First-principles data

At the DFT-r2SCAN level, an O atom (bonded to 2 In and 2 Zn; 2.70 Å from the defect) at an O vacancy holding one H (charge +1; as H on metal; the missing O was bonded to 2 In, 1 Ga and 1 Zn; nearest metals Zn at 2.1 Å, Ga at 2.2 Å, In at 2.6 Å, In at 2.7 Å and Ga at 3.3 Å) in low-density non-crystalline InGaZnO4 (mass density 4.75 g/cm³) (remark: not checked against measurements; a learned potential made the glass; without the cell's charged background, about 0.2 eV higher per unit of positive charge; with the core hole its sign may differ) shows an O 1s XPS binding energy shift (initial-state approximation) referenced to the mean of all O sites in the defect-free film of 0.07 eV and a defect-induced initial-state shift in the O 1s binding energy of the same atom of 0.59 eV.